First-principles data

tetragonal Ag₂CuSbTe₄ in No. 121 was studied in HISS (remark: doubtful), where its calculated smallest direct gap equals 0.337 eV.